DFT results

Calculations on NaBiS2 (space group C2/c) with r²SCAN yield a density of 5.07 g/cm³ and a formation energy ΔEcp relative to the most competing phases of 20 meV/atom.
Calculations on NH4Cd2ClF4 (space group Pnma) with HSE06 yield a computed minimum direct energy gap of 4.59 eV and a computed Eg^SOC of 4.55 eV.
With r²SCAN+rVV10, we obtain for the (011) SbTe5 surface (space group P2/m, monoclinic) (remark: perhaps lowered by a distortion) a surface energy γ of 0.3 J/m2.
With r²SCAN, we obtain for Co2Rh (space group C2/m) a shear elastic modulus of 86 GPa and a modulus of elasticity of 227 GPa.